Calculated properties

Compound  Space group  Case  Theory  Remark  Result
HfSiO4  I41/amd  P on Si's site next to a vacancy of Hf, charge -1, C1 symmetry, local vibrational mode: the 2nd highest of 2 found about its light atoms, in a phonon gap  HSE06 at r2SCAN's lattice  its lab check passed, but had no case like this; further local modes may be missing; may lie within the host's longitudinal optical band  harmonic wavenumber 733 cm-1
bare a-InGaZnO₄ surface  -  Si atom (bonded to 2 H and N, and to O of the surface) of intact adsorbed SiH3(NiPr2), at a coverage of 0.86/nm²  HSE06 ΔSCF on r2SCAN+rVV10 geometries  not checked against measurements; one small patch, and a learned potential made the glass; partly dissociated, with a bond stretched by over 18%; at best metastable, as a reacted form is lower; a bond of the surface opens  core-level Si 2p3/2 binding-energy shift (relative to Si bonded to 3 H and N in gaseous SiH3(NiPr2)) 0.94 eV
the gas-phase reaction VI2 → VI + I  -  -  a collision-limit estimate on PBE0-D3(BJ)  not checked against measurements  log10 of an upper bound on the high-pressure rate constant in s⁻¹ (200 °C) -18.0; log10 of an upper bound on the high-pressure rate constant in s⁻¹ (300 °C) -11.9; log10 of an upper bound on the high-pressure rate constant in s⁻¹ (400 °C) -7.7
reaction Ru(EtCp)2(g) + 5/2 (CH3)3CNH2(g) → Ru(s) + 43/4 C2H4(g) + 5/2 HCN(g)  -  -  CCSD(T) with measured sublimation enthalpies  -  reaction enthalpy at 298 K 11.31 eV
interstitial C at the asymmetric 52.2° grain boundary (3 -4 0)/(2 -11 10) (Σ75) in bcc Mo  -  site ranked 133 of 140 from the most stable by a learned potential, 0.67 solute atoms per nm²  r2SCAN + Landauer transport  this method missed its lab check on pure metals' clean boundaries  specific resistance added to the clean boundary's 0.021 fΩ m²; specific resistance 0.965 fΩ m²; mean electron reflection probability (incident from the (3 -4 0) grain) 53.6 %; mean electron reflection probability (incident from the (2 -11 10) grain) 52.8 %; Landauer conductance per area 0.5511 ×10¹⁵ S/m²
4H-SiC  P6₃mc, No. 186  Wᵢ center, total magnetization (μB): 0 for q = +2, 1 for q = +1  HSE06 hybrid DFT  -  mass-weighted displacement ΔQ between the charge states (+2/+1) 2.58 amu^½ Å; largest displacement of an atom between the charge states (+2/+1) 0.31 Å
wurtzite BeO  -  Hᵢ center, charge state +1  DFT (PBEsol)  its small supercell probably lowers the symmetry  distance from H to O (the nearest O) 0.98 Å; distance from H to Be (the nearest Be) 1.76 Å; distance from H to O (the 2nd nearest O) 2.12 Å; distance from H to Be (the 2nd to 3rd nearest Be) 2.13 Å; distance from H to O (the 3rd to 4th nearest O) 2.14 Å; distance from H to Be (the 4th nearest Be) 2.14 Å
a-SiO₂ surface at a coverage of 4.1 OH/nm²  -  band of the O-H stretch of hydrogen-bonded OH bonded to Si (the lower in wavenumber of 2 such; one mode per cell) at the reacting site before the step O-SiHCl2* + H2O → O-SiHCl(OH)* + HCl (earlier: SiHCl3 binds at O-H and loses Cl as HCl), cell area 1.5 nm²  DFT (PBEsol)  such values missed their lab check in r2SCAN+rVV10; one small patch, and a learned potential made the glass  harmonic wavenumber 3137 cm-1
6-atom Ta nucleus on a Cu(100) substrate  -  minimum-energy piled-up or vertical arrangement  r2SCAN+rVV10  -  shortest Ta-Ta distance within the cluster 2.60 Å; shortest distance to a surface Cu atom 2.48 Å; net Bader charge on the cluster 2.06 e; net Hirshfeld spin moment on the cluster 0.0 μB; adhesion energy against the free cluster frozen in this shape (positive if bound) 15.76 eV
wet-etch step in which aqueous OH⁻ breaks the Zr-O bond of the ZrO₂ cluster model Zr(OH)₃-OZr(OH)₃  -  with 3 extra water molecules treated explicitly, 1 mol L⁻¹ etchant, via hydrolysis  PBE0-D3(BJ)/SMD//B3LYP-D4  this method missed its lab check; includes the metal's uptake of water; the metal may hold too few waters; forms with a further bridge, which can be much lower, were left out  Gibbs energy of the reactant complex relative to the separated reactants (25 °C) -67.5 kJ/mol; Gibbs energy of the transition state relative to the separated reactants (Zr-O breaks, 25 °C) -27.4 kJ/mol; Gibbs energy of the product complex relative to the separated reactants (25 °C) -49.8 kJ/mol
clean (110) facet of W  -  reaction MoOCl4 → MoOCl3* + Cl* at a full inhibitor layer of 3-hexyne (bound by hexyne → C6H9* + ½ H2; 3.4 per nm²), less one molecule per cell,, 1.48 nm² supercell  r2SCAN+rVV10  not checked against measurements; from a constrained structure, not a true saddle  transition-state energy (relative to the separated reactants) -5.58 eV
OH adsorbed on Al/Rh-terminated RhAl(110)  -  surface cell area 1.01 nm²  RPBE//rev-vdW-DF2  not checked against measurements; lies above a mixture of thinner and denser layers in rev-vdW-DF2  mean formation energy per adsorbate (5.9 per nm², against H2O(g) and H2(g)) -0.25 eV; mean formation energy per adsorbate (7.9 per nm², against H2O(g) and H2(g)) -0.25 eV
a-HfO₂ surface at a coverage of 6.7 OH/nm²  -  band of the bend of OH bonded to Hf (mixed with the bend of OH bonded to two Hf; the higher in wavenumber of 2 such; one mode per cell), cell area 1.2 nm²  r2SCAN+rVV10  such values missed their lab check in r2SCAN+rVV10; one small patch, and a learned potential made the glass  harmonic wavenumber 821 cm-1
LaPt  Cmcm, No. 63  at the r2SCAN equilibrium geometry, lattice constants ordered a < c < b  PBEsol + Boltzmann transport with a constant relaxation time  the same calculation in r2SCAN missed its lab check on Hall coefficients for a constant mean free path  ordinary weak-field Hall coefficient at 295 K (negative if electron-like) (field along a) -0.703 ×10⁻¹⁰ m³/C; ordinary weak-field Hall coefficient at 295 K (negative if electron-like) (field along b) -0.931 ×10⁻¹⁰ m³/C; ordinary weak-field Hall coefficient at 295 K (negative if electron-like) (field along c) -0.395 ×10⁻¹⁰ m³/C; ordinary weak-field Hall coefficient at 295 K (negative if electron-like) (averaged over directions) -0.676 ×10⁻¹⁰ m³/C
clean (2×2)-reconstructed GaN(000-1) with gallium adatoms  -  reaction N2H4(g) → N2H3* + H* (dissociative adsorption; N2H3 goes to the Ga adatom and H to the N rest atom) at an adatom and the nearest rest atom (bare Ga and bare N), 1.05 nm² surface cell  transition-state theory on RPBE//r2SCAN+rVV10  r2SCAN+rVV10 missed its lab check on barriers  log10 of the rate constant of crossing the barrier in s⁻¹ (from the adsorbed state, 700 °C) 11.5; log10 of the rate constant of crossing the barrier in s⁻¹ (from the adsorbed state, 900 °C) 11.8; log10 of the rate constant of crossing the barrier in s⁻¹ (from the adsorbed state, 1100 °C) 12.0
the gas-phase dissociative electron attachment e⁻ + CuMe → Cu + CH3⁻  -  -  ωB97M-V//ωB97X-D3(BJ)  not checked against measurements  thermochemical threshold energy at 0 K 2.39 eV
amorphous Si3N4 with 4.3 NH2 and 4.3 NH per nm²  -  HfCl4 adsorbed on a full inhibitor layer of butanoic acid (bound by nPrCOOH + NH2* → C4H7O2* + NH3; 4.3 per nm²), less one molecule per cell,, 1.16 nm² cell, gas at 10 Pa  transition-state theory on HSE06-D3(BJ)//r2SCAN+rVV10  not checked against measurements; one patch of a glass that a learned potential made; the slab has a lower form; with estimated vibrations  log10 of the equilibrium fractional coverage by the intact molecule, ignoring reactions (250 °C) 0.0
gas-phase reaction SiMe3(nPr) → SiMe3 + nPr  -  -  a collision-limit estimate on ωB97M-V//PBE0-D3(BJ)  not checked against measurements  log10 of an upper bound on the high-pressure rate constant in s⁻¹ (200 °C) -21.8; log10 of an upper bound on the high-pressure rate constant in s⁻¹ (300 °C) -14.5; log10 of an upper bound on the high-pressure rate constant in s⁻¹ (400 °C) -9.4
atomic P on the Ir(111) surface  -  1.7 P atoms/nm², most stable site  rev-vdW-DF2  -  largest displacement of a host atom 0.11 Å; strain energy of the host lattice 0.20 eV
interstitial hydrogen in amorphous indium gallium oxide (In:Ga = 3:1)  -  sample-averaged, Fermi level at the conduction band minimum (n-type limit), ½H₂ reference  HSE06 (relaxed in HSE06)  a learned potential made the glass; the activation energy is too high, to judge by measurements  lowest formation energy plus long-range migration barrier (charge +1) -0.01 eV
amorphous phase of In-Ga-Zn-O with 2:2:1 cation stoichiometry  -  H atom (of a hydroxyl; nearest O at 0.979 and 2.12 Å; its O has Ga at 2.02 Å (which has 5 O), Zn at 2.07 Å (4 O), In at 2.48 Å (6 O)) at interstitial H (charge +1; as a hydroxyl; nearest metals Ga at 2.5 Å, Zn at 2.6 Å, In at 2.8 Å, In at 2.8 Å and In at 3.0 Å)  r2SCAN meta-GGA  such values missed their lab check, which had only other elements; a learned potential made the glass  quadrupole coupling C_Q of ²H 0.258 MHz; field-gradient asymmetry η 0.07
Si(100)-(2×1):NH₂,H with one NH₂ and one H per dimer and the NH₂ groups aligned along one side of the row  -  reaction N-H* + Hf(NEtMe)4 → N-Hf(NEtMe)3* + HNEtMe (first ligand exchange), 1.18 nm² surface cell  r2SCAN+rVV10  this method missed its lab check on barriers; crowded by its periodic images  activation barrier (from the adsorbed state) 0.39 eV; transition-state energy (relative to the separated reactants) -0.55 eV; reverse barrier (from the adsorbed products) 0.55 eV
MoCl(OH)⁺ formation from gas-phase MoOCl(OH) (e⁻ + MoOCl(OH) → MoCl(OH)⁺ + O + 2e⁻)  -  -  ωB97M-V//ωB97X-D3(BJ)  not checked against measurements  thermochemical threshold energy at 0 K 14.49 eV
5-layer stack of GaS in AbbA CaaC AbbA CaaC AbbA stacking  -  atomic planes listed from the bottom, A/B/C for anions and a/b/c for cations  DFT-LDA  not checked against measurements  mean electrostatic potential at layer 2's atoms minus layer 1's (from the bottom) 29.1 mV; mean electrostatic potential at layer 3's atoms minus layer 2's (from the bottom) -24.1 mV; mean electrostatic potential at layer 4's atoms minus layer 3's (from the bottom) 24.1 mV; mean electrostatic potential at layer 5's atoms minus layer 4's (from the bottom) -29.1 mV
Ti₂AlN  P6₃/mmc, No. 194  V_Al–H complex  r2SCAN+rVV10 on rescaled r2SCAN geometries  not checked against measurements  log10 of the vacancies per host atom needed to trap half of the H (100 °C) -16.7; log10 of the vacancies per host atom needed to trap half of the H (400 °C) -9.4; log10 of the vacancies per host atom needed to trap half of the H (800 °C) -5.9
Ca₄Rh₃H₁₂  Im-3m, No. 229  structure optimized with r2SCAN  PBEsol + Boltzmann transport with a constant mean free path  not checked against measurements  transverse orbital magnetoresistance Δρ/ρ (averaged over three axes, with field times mean free path at 100 T nm) 1.4 %; transverse orbital magnetoresistance Δρ/ρ (averaged over three axes, with field times mean free path at 1000 T nm) 30 %; longitudinal orbital magnetoresistance Δρ/ρ (averaged over three axes, with field times mean free path at 100 T nm) 0.12 %; longitudinal orbital magnetoresistance Δρ/ρ (averaged over three axes, with field times mean free path at 1000 T nm) 0.96 %
GeTe  R3m, No. 160  polar rhombohedral structure, in tension along [0001], other stresses relaxed  r2SCAN meta-GGA  -  stiffness of the softest long-wavelength acoustic wave (at 10% tensile strain) 2.2 GPa
TaF5 adsorbed on fluorinated α-Al2O3(0001), with 15.3 bridging F per nm²  -  coverage 0.73 per nm², intact  rev-vdW-DF2//r2SCAN+rVV10  not checked against measurements; counts from the monomer, though the vapour can be largely dimers  adsorption energy (negative if bound) -0.20 eV
elementary step CH₃I* + * → CH₃* + I* on θ-CuAl₂(001) with Al termination  -  -  optB88-vdW//rev-vdW-DF2  not checked against measurements  reaction energy (each species adsorbed separately) -1.71 eV
amorphous phase of In-Ga-Zn-O with 1:1:4 cation stoichiometry  -  In atom (bonded to 5 O; to 6 O without the defect; 2.39 Å from the defect) at an O vacancy holding one H (charge +1; as H on metal; the missing O was bonded to 1 In and 3 Zn; nearest metals Zn at 1.9 Å, Zn at 1.9 Å, Zn at 1.9 Å, In at 2.4 Å and Zn at 3.4 Å)  LAK on r2SCAN geometries  such values missed their lab check, which had only other elements; a learned potential made the glass  quadrupole coupling C_Q of ¹¹⁵In -393 MHz
free pair of neutral chlorine and zinc atoms  -  lowest-lying state found, unrestricted orbitals  scalar-relativistic r2SCAN  -  expectation value of S² (1.1 Å apart) 0.75; expectation value of S² (1.2 Å apart) 0.75; expectation value of S² (1.3 Å apart) 0.75; expectation value of S² (1.4 Å apart) 0.75; expectation value of S² (1.5 Å apart) 0.75; expectation value of S² (1.6 Å apart) 0.75
TiSi2  Fddd  cleavage on the (010) plane, C54 structure, axes b < a < c, cut between atomic planes 1.20 Å apart, with Ti and Si outermost on both sides  PBEsol on rescaled r2SCAN geometries  not checked against measurements  relaxed work of separation (both faces together, in the 1×1 cell) 4.74 J/m²; rigid work of separation (both faces together, unrelaxed) 4.93 J/m²; peak traction (in rigid separation, estimated at r2SCAN's peak opening) 33.9 GPa